According to r2SCAN, MoRu4Ga3 in I4/mmm (remark: metallic, and in good metals electrons carry most of the heat) has a B/G ratio of 2.33, a longitudinal acoustic velocity of 6.05 km/s, a speed of sound (transverse waves) of 3.16 km/s, a Debye-averaged speed of sound of 3.53 km/s, a Θ_D of 439 K and a minimum lattice thermal conductivity κ_min of 1.2 W m⁻¹ K⁻¹.